Simulation summary

* SrCuOSe (P63mc): r2SCAN meta-GGA N_4d(E_F) of Sr in states/(eV·Sr atom) 0.071, N_3d(E_F) of Cu in states/(eV·Cu atom) 1.00, N_2p(E_F) of O in states/(eV·O atom) 0.50, N_4p(E_F) of Se in states/(eV·Se atom) 0.98
* AgHfCl6 (C2/m, no. 12): r²SCAN+rVV10 electron effective mass m* 11.00 m0